transition-state theory on optB88-vdW//r2SCAN+rVV10 (no better than guessing on published processes) run on clean (110) surface of tungsten in comparison with amorphous SiO2 bearing 4.1 OH per square nanometer, initial uptake of dimethylbis(methylcyclopentadienyl)hafnium after the inhibitor aniline (100 Pa; a full layer wherever it stays), at 10 Pa precursor (remark: r2SCAN+rVV10 missed its lab check on sticking probabilities; first steps on ideal surfaces, not a film's selectivity; one patch of a glass that a learned potential made; the slab has a lower form; this approach missed its lab check on selectivity; uptake on W(110) is rough) finished: log10 of the W(110)/SiO2 uptake rate ratio at 150 °C = -3.2, log10 of the W(110)/SiO2 uptake rate ratio at 250 °C = -3.9, log10 of the W(110)/SiO2 uptake rate ratio at 350 °C = -4.0